{"compound": "wurtzite Zn₀.₆₇Mg₀.₃₃O(0001) film sandwiched between two Pd(111) electrodes under short-circuit boundary conditions", "system": "N = 8 cation planes, zigzag-chain ordering of the minority cation, face-centred cubic Pd strained to the film, sharp interfaces, monodomain, P-tail interface", "method": "r2SCAN+rVV10", "remark": "not checked against measurements", "areal density of contacts between oxygen in the film and palladium in the electrode [per nm²]": 11.0, "smallest interatomic separation between film-side O and electrode-side Pd [Å]": 2.17, "average contact length d_avg from oxygen in the film to palladium in the electrode [Å]": 2.18, "areal density of contacts between zinc in the film and palladium in the electrode [per nm²]": 14.7, "smallest interatomic separation between film-side Zn and electrode-side Pd [Å]": 2.68, "average contact length d_avg from zinc in the film to palladium in the electrode [Å]": 2.99}
{"compound": "a-SiCN:H with 21 at.% H (modeled as Si₄₆N₃₂C₂₆H₂₈)", "system": "one Xe atom, at one cell's bottleneck, in a ring of 11 Si, 4 C and 7 N atoms, centred 1.66 Å from the nearest atom of the undisturbed glass, closest contact Xe to H 2.37 Å", "method": "rev-vdW-DF2 on r2SCAN+rVV10 geometries", "remark": "not checked against measurements; the glass is a bond-switching model; counted from a lower form of the glass", "energy barrier for permeation from the gas phase to the highest saddle point on the most favourable path through the glass [eV]": 3.90, "diffusion activation energy ED (maximum along the most favourable pathway through the glass, measured from the most stable site) [eV]": 4.23}
{"compound": "amorphous HfO2 with 6.7 F per nm²", "system": "ligand transfer F* + AlCl3 → Cl* + AlFCl2, which hands Cl to a top Hf atom (originally bonded to 5 F and 1 O), 1.19 nm² cell", "method": "r2SCAN+rVV10", "remark": "this method missed its lab check on barriers; a higher saddle may lie on the way; one patch of a glass that a learned potential made; the barrier may be largely the molecule's release from another site; the saddle may be that of another motion; the surface is metastable, as it has a lower form", "activation barrier relative to the adsorbed state [eV]": 0.46, "ΔETS (relative to the separated reactants) [eV]": -1.77, "reverse activation barrier relative to the adsorbed products [eV]": 0.35, "max_(i<j) (Ej − Ei) along the reaction path, including desorption [eV]": 2.25}
{"compound": "HfO₂ on SiO₂ on Si(110)", "system": "Si dangling bond (backed by three Si, a centre of the Pb family) near the interface, 0.8 Å into the Si from interface 4, the lower (110) face of Si against SiO2, total charge 0, reaction: Si• + H2 → Si-H + H", "method": "RPBE + transition-state theory with a kT/h prefactor", "remark": "one path at one site in one model; the released atom ends up bonded, not free; the same calculation in HSE06 missed its lab check", "log10 of the ZPE-corrected forward rate constant in s⁻¹ at 125 °C": 8.0, "log10 of the ZPE-corrected forward rate constant in s⁻¹ at 400 °C": 10.2, "common logarithm of the zero-point-corrected back-reaction rate in s⁻¹ at 125 °C": 8.9, "common logarithm of the zero-point-corrected back-reaction rate in s⁻¹ at 400 °C": 10.8}
{"compound": "ZrSiO₄", "space_group": "I4₁/amd", "system": "(N_O–N_O) defect complex, charge -1, spin 1/2, about C1 symmetry, nucleus: Zr with 7 O at 2.13 to 2.30 Å and 1 N at 2.16 Å, 2.16 Å from the atom with the most spin", "method": "HSE", "remark": "this charge is never the stable one; the isotropic part lacks core polarization", "⁹¹Zr dipolar hyperfine term T (A∥ = a_iso + 2T) [MHz]": -1.13}
{"compound": "In-Ga-Zn oxide (amorphous, 1:3:6 metal atomic ratio)", "system": "O atom (bonded to 1 In, 1 Ga and 2 Zn; to 1 In, 1 Ga and 1 Zn without the defect; 3.22 Å from the defect) at an O vacancy holding one H (charge -1; as H on metal; the missing O was bonded to 1 In, 1 Ga and 2 Zn; nearest metals Zn at 1.5 Å, Ga at 1.7 Å, Zn at 2.0 Å, In at 2.6 Å and Ga at 3.5 Å)", "method": "r²SCAN", "remark": "such values missed their lab check; a learned potential made the glass; metals trap two of the electrons, and in HSE06 such forms are almost never as stable as charge +1", "C_Q(¹⁷O) [MHz]": 3.31, "electric field gradient asymmetry parameter": 0.25}
{"compound": "zinc-blende GaAs", "system": "(Ga_As–B_Ga) defect complex, minimum-energy configuration at every charge state", "method": "DD-r2SCAN", "relaxation volume (charge state +1, electron reservoir at the VBM) [Å^3]": -10.9, "relaxation volume of the defect with charge +1, electron chemical potential at the CBM [Å^3]": 7.4, "lowest (most negative or least positive) strain derivative of the formation energy among defect orientations, (001) biaxial tension, charge state +1, Fermi level at the valence band maximum [meV/%]": 51, "upper bound over defect orientations of the formation energy change per unit tensile biaxial strain in the (001) plane, charge +1, Fermi level at VBM [meV/%]": 62, "rate of change of the formation energy with uniaxial-stress tensile strain along [110], q = +1, Fermi energy at the valence band edge, lowest value over orientations [meV/%]": -3, "formation energy change per unit tensile strain under [110] uniaxial stress, highest value over orientations, q = +1, EF at the valence band maximum [meV/%]": 64}
{"compound": "pre-reaction complex of the gas-phase protolysis CoCl₂ + H₂O₂ → Co(OOH)Cl + HCl", "system": "spin-3/2 state", "method": "r2SCAN-D4//ωB97X-D3(BJ)", "remark": "not checked against measurements", "enthalpy relative to the separated reactants at 298 K [kJ/mol]": -72.9}
{"compound": "near-interfacial V_O in an amorphous Hf₀.₅Zr₀.₅O₂/SiO₂ bilayer, both layers amorphous", "system": "1.9 Å into the amorphous Hf0.5Zr0.5O2 from interface 1, total charge +1, reaction: H in the O vacancy → the vacancy + H on a nearby anion", "method": "r²SCAN", "remark": "one path at one site in one model; not checked against measurements", "forward energy barrier [eV]": 2.83}
{"compound": "H/Si(110) (1 ML, one H on each top Si)", "system": "reacted HCOOH (turned into CH3O2 (with H from the slab, on Si)), coverage 0.80 × 10¹⁴ cm⁻²", "method": "r2SCAN on r2SCAN+rVV10 geometries", "remark": "other products may be lower", "E_vac(with adsorbate) − E_vac(without adsorbate) [eV]": -0.11}
{"compound": "post-reaction complex of the ligand exchange InH₂F + BH₃ → InH₃ + BH₂F in the gas phase", "system": "S = 0", "method": "ωB97X-D3(BJ)", "B–F distance (bond formed in the reaction) [Å]": 1.51, "Mayer bond order of the B–F bond formed in the reaction": 0.69}
{"compound": "N_i point defect near the interface of a-HfO₂ on a-InGaZn₄O₇", "system": "0.6 Å into the amorphous HfO2 from interface 2, bonded to 3 O at charge +5, bonded to 1 Hf + 1 In + 1 O + 1 Zn at charge -1, Fermi level at the VBM of amorphous InGaZn4O7, against N2 molecules", "method": "HSE", "remark": "one site in one model; its depth differs with its charge; not checked against measurements", "ΔEf, charge state +2 [eV]": -1.17}